Simulation summary

crystal	symmetry	system	method	remark	result
bare W(110)	-	one impact of a neutral 50 eV Ar atom, incident along the normal, aimed at a point 0.1 Å from the middle of the widest gap between the top atoms, on a line that passes 1.57 Å from W at the top and 1.73 Å from W at the top, slab at 0 K, at the moment of the greatest force on the projectile	r2SCAN+rVV10 on r2SCAN geometries	not checked against measurements; one trajectory, not a mean	potential energy U, with U = 0 for the slab at rest and the projectile infinitely far away 32.32 eV
rutile SnO2	P42/mnm	Ga on Sn's site next to Sb on Sn's site, charge +1, spin 1/2, about Cs symmetry, nucleus: Sb with 6 O at 1.97 to 2.01 Å, part of the defect, 4.88 Å from the atom with the most spin	HSE06	the isotropic part lacks core polarization	¹²¹Sb isotropic hyperfine parameter a -0.71 MHz; axial component (A∥ − A_iso)/2 of the antimony-121 hyperfine tensor 0.16 MHz
bare, distorted (100) surface of cubic TaN	-	surface N atom (bonded to 5 Ta, and to Ti of the adsorbate; 0.6 Å below the adsorbate-free surface's top heavy atom) beside intact adsorbed Ti(OiPr)4, areal coverage of 0.65 per square nanometer	r2SCAN ΔSCF on r2SCAN+rVV10 geometries	its lab check passed, but had no case like this; the thin slab distorts; the surface is metastable, as it has a lower form; the slab is probably too thin, so it may be 0.4 eV off	N 1s BE (vs. EF, one-point calibration to experiment) 398.26 eV; N 1s binding energy shift relative to the substrate peak -0.16 eV; initial-state component of the N 1s binding energy shift with respect to the substrate line -0.27 eV; final-state term of ΔEB(N 1s) relative to the substrate peak 0.11 eV
CuAu-I ordered In0.5Ga0.5As	-	Sn incorporated on the In sublattice adjacent to Zn incorporated on the Ga sublattice (Sn_In–Zn_Ga), In and Ga in alternate (001) planes (the real alloy is mostly random), charge 0, atom: Zn with 4 As at 2.46 to 2.51 Å, part of the defect	PBEsol ΔSCF on r2SCAN geometries	such values missed their lab check, which had only other elements; one k-point can split like atoms by about 0.3 eV	Zn 2p core-level shift with respect to Zn_Ga in the -1 charge state 0.24 eV
a 4-layer stack of WSi2N4 in AbBcBbA BcCaCcB CaAbAaC BcCaCcB stacking	-	sites lettered from the bottom, anions in capitals	HSE06 on r2SCAN+rVV10 geometries	not checked against measurements	zone-center VBM energy with the top-side vacuum level set to zero -5.420 eV; contribution of layer 1 from the bottom to the valence band maximum 90 %; contribution of layer 2 from the bottom to the valence band maximum 10 %; contribution of layer 3 from the bottom to the valence band maximum 0.00 %; contribution of layer 4 from the bottom to the valence band maximum 0.00 %; K-point conduction-band minimum (CBM) measured from the upper-surface vacuum level -2.955 eV
amorphous In-Zn oxide (In:Zn = 1:2)	-	Zn atom (neighbours O at 1.92, 1.94, 2.01 and 2.11 Å; nearest metal Zn at 2.67 Å; 2.46 Å from the defect) at an O vacancy (charge +2; the missing O was bonded to 5 Zn; nearest metals Zn at 2.0 Å, Zn at 2.1 Å, Zn at 2.1 Å, Zn at 2.5 Å and Zn at 2.5 Å)	LAK on r2SCAN geometries	such values missed their lab check; a learned potential made the glass; includes a lasting rearrangement of the glass	⁶⁷Zn quadrupole coupling constant (C_Q) 22.4 MHz; quadrupole asymmetry parameter η 0.80
second intermediate in the aqueous cleavage of the Si-H bond of Si(SiH3)F2-H (a cluster model of silicon) by NH2O⁻	-	3 further explicit waters, etchant at 1 mol/L, associative path; at this point: adduct	B3LYP-D4/C-PCM	-	Si–H distance to the leaving group 1.529 Å
gas-phase formation of Al(C2H5)Cl2 and C2H6 from Al(C2H5)2Cl and HCl by protonolysis	-	-	ωB97X-D3(BJ)	-	reaction entropy ΔSr (298 K, 1 bar) 7.5 J/(mol K); ΔZPE of reaction 13.2 kJ mol⁻¹
wurtzite Zn0.67Mg0.33O with La on 8.33% of the cation sites and compensating vacancies on 4.17% of the cation sites	-	stress-free, one quasi-random Zn26Mg16La4O48 cell, uniform polarization reversal through the layered hexagonal structure	PBEsol	the same calculation in r2SCAN+rVV10 missed its lab check; includes an atom's hop to another site; real films switch at far lower fields	intrinsic coercive field for forward switching, from the steepest slope of the energy path 13.2 MV/cm; theoretical intrinsic coercivity from the steepest slope of the polarization-reversal path, backward 15.3 MV/cm
bare Cu(110)	-	ordered monolayer of the phosphonic acid C10H6F17O3P (R-PO(OH)2 → RPO3H* + ½ H2, R = 1H,1H,2H,2H-perfluorodecyl), 2.79 molecules per nm², 1 per cell	BEEF-vdW on rev-vdW-DF2 geometries	not checked against measurements	substrate work function before coating 4.65 eV
(Mg, Sn) co-doped layered hexagonal AlN with 8.33% Mg and 8.33% Sn on the cation sites, layers held flat	-	no applied stress, one SQS realization with cell contents Al40Mg4Sn4N48	r2SCAN+rVV10	-	effective coordination number of N 4.5; average bond length of N 1.968 Å
amorphous SiO2 with 4.1 OH per nm²	-	band of the bend of OH bonded to Si (mixed with the motion of the slab's own bonds; the higher in wavenumber of 2 such; one mode per cell) at the reacting site before the step O-H* + SiMe3Cl → O-SiMe2Cl* + CH4, 1.5 nm² cell	r2SCAN+rVV10	one small patch, and a learned potential made the glass; less sure, as it couples to atoms that were held	assigned motion's contribution to the vibrational band 66 %
clean Si(001)-(2×1) surface	-	band of the Sn-H stretch of SnH3 bonded to Si (the lower in wavenumber of 2 such; one mode per cell) at the reacting site after the step SnH4(g) → SnH3* + H* (at the two atoms of one dimer (bare Si and bare Si)), simulation cell of 2.4 nm²	r2SCAN+rVV10	not checked against measurements; the product may have lower forms	IR intensity per cell with the field normal to the surface 0.2 km/mol
an O vacancy near the interface of amorphous Al2O3 on amorphous SiO2	-	0.5 Å into the amorphous SiO2 from interface 1	TASK	one site in one model; shallow levels aren't counted; the defect moves or rebonds away from this site; includes a wider rearrangement of the stack	stable charge state q at EF = EV (amorphous Al2O3) 2 e; stable charge q with the Fermi energy at the amorphous Al2O3 conduction-band edge -2 e
H-capped Si0.5Ge0.5(100)-(2×1) surface (one H per dimer atom) in which 0.8 H per nm² have been exchanged for F	-	recoil ejection of SiF from the surface, SiF pushed outward along the surface normal as a whole, 2 Si-Si and 1 Si-Ge bonds to the substrate, Si 1.57 Å under the highest atom, 1.22 nm² surface cell, 0 K	r2SCAN molecular dynamics	not checked against measurements	estimated kinetic energy of outward center-of-mass motion of escaped SiF for a recoil of 8.598 eV 0.74 eV
amorphous phase of In-Ga-Zn-O with 2:3:1 cation stoichiometry	-	Zn atom (bonded to 4 O; 3.12 Å from the defect) at interstitial H (charge -1; as a hydroxyl; nearest metals In at 2.3 Å, Ga at 2.5 Å, Ga at 2.6 Å, Ga at 2.7 Å and Zn at 3.0 Å)	r2SCAN	such values missed their lab check; a learned potential made the glass; metals trap two of the electrons, and in HSE06 such forms are almost never as stable as charge +1; includes a lasting rearrangement of the glass	⁶⁷Zn quadrupole coupling constant (C_Q) -24.2 MHz; quadrupole asymmetry parameter η 0.68
amorphous GaZnO_x (Ga/Zn = 5/1)	-	Ga atom (neighbours O at 1.86, 1.93 and 1.99 Å; nearest metal Ga at 2.94 Å; 3.07 Å from the defect) with the most spin in its sphere at an O vacancy holding one H (charge 0; as H on metal; the missing O was bonded to 2 Ga and 1 Zn; nearest metals Ga at 1.6 Å, Zn at 2.1 Å, Ga at 2.8 Å, Ga at 3.1 Å and Ga at 3.2 Å)	LAK on r2SCAN geometries	not checked against measurements; a learned potential made the glass; the isotropic part lacks core polarization; this form is never the stable one in HSE06	⁶⁹Ga isotropic hyperfine coupling constant 4101 MHz; smallest-magnitude principal value of the ⁶⁹Ga hyperfine tensor 4035 MHz; principal value of A(⁶⁹Ga) with the second-largest magnitude 4037 MHz; ⁶⁹Ga hyperfine coupling Azz (largest-magnitude principal value) 4231 MHz
Al(CH3)BrCl* → AlBrCl* + CH3* on D0₂₃ ZrAl3(110) (Al-terminated)	-	-	harmonic transition-state theory on RPBE//rev-vdW-DF2	-	log10 of the forward rate constant in s⁻¹ at 200 °C 8.4; log10 of the forward rate constant in s⁻¹ at 300 °C 9.0; log10 of the forward rate constant in s⁻¹ at 400 °C 9.5; log10 kb (s⁻¹ per site, unit coverages) at 300 °C 10.3; log10 of the reactive sticking probability at 300 °C 0.0
amorphous phase of In-Ga-Zn-O with 1:4:1 cation stoichiometry	-	Ga atom (neighbours O at 1.92, 1.94, 1.97, 2.00, 2.03 and 2.26 Å; nearest metal Ga at 2.74 Å), melt-quench model no. 8, without defects	LAK ΔSCF on r2SCAN geometries	not checked against measurements; a learned potential made the glass	Ga 2p BE shift vs. mean Ga BE of the defect-free film -0.06 eV
molybdenum disilicide	I4/mmm	interstitial F (F_i) diffusion, F surrounded by 2 Si and 2 Mo at the rate-determining saddle point for three-dimensional diffusion	r2SCAN	-	lower vibrational energy ħω of F perpendicular to the migration path (host atoms fixed) 55 meV; energy ħω of the higher of the two F modes transverse to the diffusion path (frozen lattice) 67 meV
Ti2AlC	P6_3/mmc	interstitial Sb (Sb_i) diffusion	r2SCAN	not checked against measurements	migration barrier within the (001) plane 1.38 eV; upper-bound activation energy for migration in three dimensions 9.43 eV; transition-state solution energy of Sb, highest saddle, vs. elemental bulk Sb 1.41 eV
amorphous Ga-Zn oxide (Ga:Zn = 1:1)	-	O atom (bonded to 2 Ga and 1 Zn; 3.57 Å from the defect) at an O vacancy (charge 0; the missing O was bonded to 1 Ga and 2 Zn; nearest metals Zn at 1.4 Å, Ga at 1.7 Å, Zn at 1.9 Å, Ga at 3.1 Å and Ga at 3.4 Å)	r2SCAN	not checked against measurements; a learned potential made the glass; with the core hole its sign may differ	O 1s binding energy shift without final-state effects, relative to the O average in the defect-free film 0.36 eV; initial-state O 1s core-level binding energy shift relative to the same atom in the defect-free structure -0.07 eV
an adlayer of chd on Al/Ru-terminated RuAl(110)	-	1.77 nm² cell, chd: 1,3-cyclohexadiene	optB88-vdW//rev-vdW-DF2	not checked against measurements; lies above a mixture of thinner and denser layers in rev-vdW-DF2	E_ads per adsorbate at 2.8 nm⁻² (average, negative = bound) -1.60 eV
(111) surface of iridium with 25% of its fcc hollows occupied by oxygen in a 2×2 superstructure	-	I atom (in I3Ti; bonded to Ti) of reacted TiI4 (split into I3Ti (on Ir and O) and I (on Ir)), areal coverage of 0.98 per square nanometer	PBEsol ΔSCF on r2SCAN+rVV10 geometries	not checked against measurements; other products may be lower	core-level I 3d5/2 binding-energy shift (relative to I bonded to Ti in gaseous titanium tetraiodide, after adding the adsorbate-free surface's work function) -1.86 eV
α-alumina	-	Ta at an interstitial site (Ta_i), charge +1, spin 1, about S6 symmetry, nucleus: Al with 6 O at 1.83 to 1.98 Å, 3.69 Å from the atom with the most spin, mean of 6 alike	r2SCAN on HSE06 geometries	-	N↑ − N↓ in the atom's Voronoi cell 0.003 electrons
one Co interstitial in phosphorus-doped silica glass with one P per eight Si	-	average of the lowest-energy sites of the cells	r2SCAN+rVV10 on r2SCAN geometries	not checked against measurements; the glass is a bond-switching model; charge or spin leaves the guest in some cells; an electronic state is unsure; inside a band	transition level ε(+3/+2) measured from the VBM -1.36 eV
gaseous WCl5(OMe2)	-	name: pentachloro(dimethyl ether)tungsten	G0W0@ωB97X-D3(BJ)//ωB97X-D3(BJ)	not checked against measurements	ionization energy of occupied level 13, counted from the highest, degenerate levels grouped 14.0 eV; ionization energy of occupied level 14, counted from the highest, degenerate levels grouped 14.8 eV; ionization energy of occupied level 15, counted from the highest, degenerate levels grouped 14.8 eV; ionization energy of occupied level 16, counted from the highest, degenerate levels grouped 14.9 eV; ionization energy of occupied level 17, counted from the highest, degenerate levels grouped 15.4 eV; ionization energy of occupied level 18, counted from the highest, degenerate levels grouped 17.7 eV
4H-silicon carbide	P6_3mc	B incorporated on the C sublattice adjacent to Cl incorporated on the C sublattice (B_C–Cl_C), 4H polytype, charge -1, spin 1/2, on the hexagonal site of C and the quasi-cubic site of C, about C1 symmetry, nucleus: Cl with 3 Si at 2.20 to 2.45 Å, part of the defect, 2.45 Å from the atom with the most spin	r2SCAN on HSE06 geometries	-	CQ(³⁵Cl) 16.8 MHz; N↑ − N↓ in the atom's Voronoi cell 0.017 electrons
intermediate of the gas-phase ligand exchange Rh(EtCp)(CO)2 + Al(CH3)3 → Rh(CH3)(CO)2 + Al(EtCp)(CH3)2	-	on the singlet surface, new bonds made with the old ones still present	ωB97X-D3(BJ)	-	Rh-C internuclear distance for the bond broken in going from reactants to products 2.38 Å; MBO of the Rh–C bond that breaks in the reaction 0.69; Al-C internuclear distance for the bond broken in going from reactants to products 2.23 Å; MBO of the Al–C bond that breaks in the reaction 0.41; Rh–C distance (bond formed in the reaction) 2.16 Å; MBO of the Rh–C bond that forms in the reaction 0.66
diamond-cubic germanium	-	substitutional Mn (Mn_Ge), at the measured lattice, charge -2, spin 5/2, about Td symmetry, nucleus: Ge with 4 Ge at 2.43 to 2.46 Å, 3.99 Å from the atom with the most spin, mean of 12 alike	HSE06	the isotropic part lacks core polarization	principal HFCC A(⁷³Ge), smallest in magnitude -2.66 MHz; ⁷³Ge hyperfine principal value A2 (ordered by magnitude) -2.66 MHz; principal ⁷³Ge HFCC of greatest magnitude -3.00 MHz
zincblende boron arsenide	-	I incorporated on the As sublattice (I_As)	r2SCAN with HSE06 band edges	-	zero-phonon line (ZPL) for electron capture at q = +2 0.94 eV
Mn at the Σ17 [001] (530) STGB in Mo (bcc)	-	substitutional at Mo site, 1.15 solute atoms/nm²	PBEsol	the functionals differ on the solute's moment	local magnetic moment on the Mn solute 1.38 Bohr magnetons